AM05 predicts that the (001) surface of Ag3Te2 (P-421m) (10.2 Å film) has a work function of 4.85 eV.
r²SCAN+SOC predicts that the (110) face of ordered Hf0.5Zr0.5Ag (P4mm) (thickness t = 9.7 Å) has a work function of 4.23 eV.